With HSE06, we obtain for B on Si's site with added H near the interface of Si3N4 on Si(001) (0.7 Å into the Si from interface 1) (remark: one site in one model) a net spin moment, q = +2 of 0.00 μ_B. Calculations on Mg substituting for Hf paired with the H interstitial in monoclinic HfO2 (net spin 0 μB at charge +1 and 1 μB at charge 0) with HSE06 (remark: one charge is never the lowest (negative U)) yield a generalised configuration coordinate offset ΔQ between the +1 and 0 charge states of 4.12 amu^½ Å and a largest atomic displacement between the +1 and 0 charge states of 0.65 Å. With HSE06 on r²SCAN geometries, we obtain for an In atom (bonded to 4 O at 2.01 to 2.17 Å) in amorphous In-Ga-Zn oxide (In:Ga:Zn = 1:1:4) (defect-free, quenched sample 6) (remark: such values missed their lab check, which had only other elements; a learned potential made the glass) a C_Q(¹¹⁵In) of 297 MHz. Calculations on an O atom (bonded to 3 In and 1 Zn; 2.64 Å from the defect) at interstitial H (charge -1; as H on metal; nearest metals In at 1.8 Å, Zn at 2.2 Å, In at 2.8 Å, In at 3.2 Å and In at 3.2 Å) in amorphous indium gallium zinc oxide with an atomic ratio of In:Ga:Zn = 10:1:1 with HSE06 on r²SCAN geometries (remark: such values missed their lab check; a learned potential made the glass; usually not the lowest form at this charge; includes a lasting rearrangement of the glass) yield a ¹⁷O quadrupolar coupling constant C_Q of 1.93 MHz. Calculations on the reaction NH3(g) + C2H5* → NH2* + C2H6(g) (exchange with a surface group; the molecule's H atom bonds to the surface group's C atom, and the rest of the molecule stays on the surface) at a surface Al atom on otherwise clean AlN(11-20) surface (a neighbouring N bears H, 1.07 nm² cell) with r²SCAN+rVV10 (remark: not checked against measurements) yield an energy of adsorption of the unreacted species (exothermic taken as negative) of -1.78 eV and a reaction energy after byproduct desorption, relative to the separated reactants of -1.01 eV. With dielectric-dependent range-separated hybrid r²SCAN, we obtain for an adatom of Cl on free-standing monolayer WS2 (2H) under 2% biaxial compression an upper limit of the stable charge-state range of 1 e and a smallest stable q (signed) of -1 e. With PBE0-D3(BJ)//ωB97X-D3(BJ), we obtain for the gas-phase ligand exchange RhF6 + Ga(CH3)3 → Rh(CH3)F5 + Ga(CH3)2F (remark: not checked against measurements; a species has a lower, rearranged form; a species is a high-lying quartet, not what would really form) a ΔH of reaction at 298 K of -192.8 kJ/mol. With r²SCAN+rVV10, we obtain for the ligand transfer O* + BF3 → O-BF2* + F*, which hands F to a top Y atom (originally bonded to 5 O) on pristine bixbyite Y2O3(111) surface (1.94 nm² cell) (remark: the ligand ends on another atom) a F-Y distance after reaction between the atoms meant to be bonded of 4.19 Å and a bond distance of the new B–O bond in the final state of 1.33 Å. With B3LYP-D4/C-PCM, we obtain for the second intermediate in the aqueous cleavage of the Si-O bond of SiF3-OSn(OH)3 (a cluster model of a silicate of Sn) by OH⁻ (3 further explicit waters, etchant at 1 mol/L, associative path; at this point: adduct) a r(Si–O_leaving) of 1.817 Å. Calculations on an Ti atom inserted into amorphous SiO2 (charge 0, mean over cells) with HSE06 on r²SCAN geometries (remark: not checked against measurements; a learned potential made the glass; may be too low, as a lower state was found; a lower path may be missing; a saddle is unconfirmed) yield an Em (10 Å, from lowest-energy site) of 2.99 eV. Calculations on the cleavage of SiHCl3* into SiHCl2* and Cl* on the (100) face of Co/Si-terminated CoSi predosed with 0.6 iPr-dad per square nanometre (1.56 nm² cell, iPr-dad: 1,4-diisopropyl-1,4-diazabutadiene) with rev-vdW-DF2 (remark: this method missed its lab check on clean surfaces' barriers) yield an intrinsic activation energy of the surface step, from the adsorbed reactant of 0.47 eV, a transition-state energy relative to the separately adsorbed products of 0.82 eV and a transition-state energy referenced to the vapor-phase reactant of -1.35 eV. With DD-PBE0 on r²SCAN geometries, we obtain for an extra Ag atom in organosilicate glass (SiCOH) with two methyl groups to three Si (mean over cells' lowest sites) (remark: not checked against measurements; the glass is a bond-switching model) a donor level (+/0) above Ev of 6.23 eV and an acceptor level (0/−) above Ev of 7.29 eV.